DFT results

monoclinic O₂Zr, gallium atom occupying a zirconium lattice site neighboring a niobium atom occupying a zirconium lattice site, charge -1, spin 1/2, about C1 symmetry, nucleus: Nb with 7 O at 1.99 to 2.28 Å, part of the defect and with the most spin
functional: r²SCAN on HSE06 geometries
remark: not checked against measurements
nuclear quadrupole coupling constant for niobium-93: 118 MHz

monoclinic HfO₂ (space group No. 14), niobium atom occupying a hafnium lattice site neighboring a zirconium atom occupying a hafnium lattice site, charge -1, spin 1, about C1 symmetry, nucleus: Nb with 7 O at 2.11 to 2.28 Å, part of the defect and with the most spin
functional: HSE
remark: not checked against measurements
nuclear quadrupole coupling constant for niobium-93: 45.2 MHz
asymmetry parameter of the electric-field-gradient (EFG) tensor: 0.82

alpha-Al₂O₃, niobium atom occupying an aluminum lattice site, charge -1, spin 3/2, about C3 symmetry, nucleus: Nb with 6 O at 2.11 to 2.16 Å, part of the defect and with the most spin
functional: r²SCAN on HSE06 geometries
remark: not checked against measurements
nuclear quadrupole coupling constant for niobium-93: -14.7 MHz